PET-MAD-S 1.6 (machine-learned potential) predicts that MAX-phase Ti2GaC has a mean atomic volume of 14 Å3/atom.